At the DFT (LDA) level, the (10-10) face of Sc3AgAl3Ge2 [P-62m, #189] (thickness t = 17.5 Å) (remark: doubtful: it includes the strain energy of another functional's geometry) shows a surface energy σ of 1.37 J/m2.
At the HISS level, the (110) face of Hf4ZrC2N3 [I4mm, #107] (thickness t = 9.1 Å) (remark: doubtful: it includes the strain energy of another functional's geometry) shows a surface energy σ of 1.64 J/m2.
At the DFT (r2SCAN) level, the (11-20) surface of RuPt [R-3m] (5.4 Å film) shows a surface energy σ of 2.44 J/m2.
At the hybrid DFT (HSE06) level, the (10-10) surface of Y3AsS2 [P-3m1] (10.2 Å film) (remark: doubtful: it includes the strain energy of another functional's geometry) shows a surface energy σ of 1.16 J/m2.